Calculated properties

V2Ru2Pt3Au [Fmmm] by PBEsol (remark: doubtful: the cell and its end members may not have kept one structure) => mixing energy relative to VRuPt2 and VRuAu2 in the P4/mmm structure 27.75 meV atom⁻¹